1. Ag(111) (clean surface), ordered monolayer of the phosphonic acid C12H11O3P (R-PO(OH)2 → RPO3H* + ½ H2, R = biphenyl-4-yl), molecules packed at 4.63 per nm², 2 to a cell: BEEF-vdW on rev-vdW-DF2 geometries (remark: not checked against measurements) energy of reaction per attached molecule starting from the unfunctionalised substrate and the gas (negative if downhill) -1.13 eV, work function Φ of the uncoated substrate 4.65 eV
2. B1 magnesia, Al-Ga pair (Al_Mg–Ga_Mg), ground-state configuration in each charge state: DD-r2SCAN (remark: the pair may not be bound; not checked against measurements) (2+/0) level relative to the valence band maximum 6.86 eV, pressure coefficient of the energy separation from the VBM up to the (+2/0) level 39 meV/GPa, pressure coefficient of the (+2/0) transition level relative to the conduction band, as depth below the CBM 25 meV/GPa
3. IrAl (Pm-3m, No. 221), (111) cleavage, cleavage between adjacent Al and Ir planes spaced 0.86 Å apart: r2SCAN meta-GGA (remark: not checked against measurements; r2SCAN probably overstates the clean faces' magnetism) ideal work of separation to form two surfaces relaxed with (1×1) periodicity 5.06 J m⁻², unrelaxed cleavage energy (total for both faces) 5.63 J m⁻², ideal cleavage strength (rigid separation) 34.8 GPa, opening δ at σ_max 0.6 Å, unrelaxed cleavage energy per broken bond 0.45 eV
4. As–As bonded As dangling bond with two further Ga back-bonds, close to the Al2O3-on-As-terminated GaAs(001) interface, 1.6 Å into the GaAs from interface 2, the lower As-terminated (001) face of GaAs against Al2O3, total charge +1, reaction: As-H + H on an anion → bare As + H2: r2SCAN meta-GGA (remark: one path at one site in one model; the bonds that change differ from those named; an end point may not be fully relaxed; more than one step, with one saddle converged; the path dips below its end; only H's modes are counted; not checked against measurements) ZPE correction to E_a,fwd with ordinary hydrogen (protium) -0.077 eV, forward-barrier shift from zero-point motion with deuterium -0.054 eV, zero-point shift of the backward barrier, protium 0.135 eV, zero-point energy correction to the reverse barrier for deuterium 0.096 eV, reaction ZPE change, products minus reactants, with ¹H -0.212 eV, reaction-energy shift from zero-point motion for ²H -0.150 eV
5. a free-standing (101) film of 6 cation layers cut from tetragonal (P42/nmc) Hf0.5Zr0.5O2, indexed on a 3.6 × 3.6 × 5.2 Å cell, Hf and Zr in alternate planes, bare, doped with 1 Be for Hf and 1 O vacancy per 45 Å² cell, dopants in the second cation layer: r2SCAN+rVV10 (remark: not checked against measurements; the doped film is only metastable) average bond-vector distortion on doping, cation layer 1 counted from the dopant side 0.53 Å, average bond-vector distortion on doping, cation layer 2 counted from the dopant side 0.55 Å, average bond-vector distortion on doping, cation layer 3 counted from the dopant side 0.22 Å, average bond-vector distortion on doping, cation layer 4 counted from the dopant side 0.07 Å, average bond-vector distortion on doping, cation layer 5 counted from the dopant side 0.02 Å, average bond-vector distortion on doping, cation layer 6 counted from the dopant side 0.03 Å
6. OsSi (osmium monosilicide) (Pm-3m, No. 221), unsupported (110) film with a thickness of 1.25 nm, made, number of atomic layers: 6, T: 300 K, transport axis: [001]: PBEsol + non-self-consistent spin-orbit coupling on rescaled r2SCAN geometries (remark: not checked against measurements) ballistic conductance per unit width G/W 9.75 G₀/nm, Sharvin conductance per unit area 0.606 ×10¹⁵ S/m², Sharvin conductance per unit area relative to the bulk value 1.71, σ/σ_bulk in the constant relaxation time approximation with τ = τ_bulk 1.06
7. GaP (gallium(III) phosphide) (F-43m, No. 216), pure shear stress on the (111) plane in the [-1-12] direction: RPBE true shear stress at a shear strain of 21% 9.78 GPa, true shear stress at a shear strain of 24.5% 10.8 GPa, true shear stress at a shear strain of 28% 11.4 GPa, true shear stress at a shear strain of 29.4% 11.5 GPa, true shear stress at a shear strain of 31.5% 11.3 GPa, true shear stress at a shear strain of 35% 10.5 GPa
8. cleavage of the Si-N bond in SiF3-NHSi(NH2)3 (a Si3N4 model cluster) by aqueous F⁻, microsolvated by 3 extra waters, 1 mol/L etchant, associative route: r2SCAN-D4/SMD//B3LYP-D4 (remark: this method missed its lab check) complexation free energy at 25 °C (reactant complex minus separated reactants) 16.0 kJ/mol, ΔG of TS1 for Si-F bond formation at 25 °C with respect to the separate reactants 35.2 kJ/mol, relative free energy ΔG of the adduct IM1 at 25 °C (separated reactants taken as zero) -26.6 kJ/mol, relative free energy of TS2 at 25 °C (Si-O bond formation, separated reactants taken as zero) 11.9 kJ/mol, G(INT2, adduct) − G(separated reactants) at 25 °C 5.0 kJ/mol, G(TS3, H transfer) − G(isolated reactants) at 25 °C 1.6 kJ/mol
9. Se on Si's site near the interface of pseudomorphic Si0.75Ge0.25 on Si(001), 2.0 Å into the Si from interface 1, at a site bonded to 4 Si, Fermi level at the VBM of Si0.75Ge0.25, against trigonal Se and Si: HSE06 hybrid DFT (remark: one site in one model; not checked against measurements) E^f (q = +2) 0.76 eV, E^f (q = +1) 1.04 eV, E^f (q = 0) 1.68 eV
10. wurtzite gallium(III) nitride, F-Mn pair (F_N–Mn_Ga), ground-state configuration in each charge state: HSE06 hybrid DFT (remark: not checked against measurements) E_f(strained) − E_f(unstrained) for q = +1 at E_F = E_VBM, hydrostatic ΔV/V_0 = -1.5% 160 meV, E_f(strained) − E_f(unstrained) for q = +1 at E_F = E_VBM, hydrostatic ΔV/V_0 = +1.5% -160 meV, change in defect formation energy at -2% biaxial strain in the (001) plane for charge state +1, with the Fermi level at the VBM 374 meV, change in defect formation energy at +2% biaxial strain in the (001) plane for charge state +1, with the Fermi level at the VBM -283 meV, change in defect formation energy at -1% strain under uniaxial stress along [100] for charge state +1, most favorable orientation, Fermi level at the VBM 99 meV, change in defect formation energy at +1% strain under uniaxial stress along [100] for charge state +1, most favorable orientation, Fermi level at the VBM -41 meV
11. Ga vacancy near the pseudomorphic Al0.5Ga0.5N/GaN(0001) interface, 1.0 Å into Al0.5Ga0.5N from interface 2, N-face GaN (000-1) / Al0.5Ga0.5N, 4-fold N coordination: r2SCAN meta-GGA (remark: one site in one model; the defect moves or rebonds away from this site; the same calculation in HSE06 missed its lab check) effective U for charge state +3 0.87 eV
12. amorphous In-Ga-Zn-O (In:Ga:Zn = 3:1:1), Ga atom (bonded to 4 O at 1.83 to 1.97 Å), no defects, quench #5: r2SCAN meta-GGA (remark: such values missed their lab check; a learned potential made the glass) ⁷¹Ga NMR quadrupolar coupling parameter C_Q 23.1 MHz, electric-field-gradient (EFG) asymmetry η 0.23
13. YF3 (010) with one YF3 unit added, reaction Y(hfac)3* → Y(hfac)3(g) at the added Y atom (originally bonded to 6 F), periodic surface cell, 1.66 nm² in area: rev-vdW-DF2//r2SCAN+rVV10 (remark: not checked against measurements) E_des of the etch product 1.84 eV
14. BP (F-43m) with O replacing 1.56% of the P atoms (6.7×10²⁰ cm⁻³), neutral dopants in a periodic supercell, lattice constants fixed at the undoped r2SCAN values, 3m site symmetry, without SOC: TASK on r2SCAN geometries (remark: not checked against measurements) calculated band gap E_g of the undoped host 1.481 eV
15. a-In-Zn-O (cation ratio In:Zn = 1:5), O atom (bonded to 1 In and 3 Zn; 3.49 Å from the defect) at an O vacancy holding one H (charge +1; as H on metal; the missing O was bonded to 2 In and 2 Zn; nearest metals Zn at 2.0 Å, In at 2.2 Å, Zn at 2.3 Å, In at 2.4 Å and In at 2.8 Å): HSE06 on r2SCAN geometries (remark: such values missed their lab check; a learned potential made the glass) oxygen-17 quadrupolar coupling C_Q 3.29 MHz
16. CH3C(CH2)CH3 on the mixed aluminum/ruthenium-terminated RuAl (110) surface: r2SCAN+rVV10//rev-vdW-DF2 (remark: the same calculation in rev-vdW-DF2 missed its lab check on binding energies; the slab's lower magnetic state isn't used) free energy of adsorption with harmonic vibrational contributions at 200 °C and 10 Pa -0.16 eV, free energy of adsorption with harmonic vibrational contributions at 300 °C and 10 Pa 0.11 eV, free energy of adsorption with harmonic vibrational contributions at 400 °C and 10 Pa 0.37 eV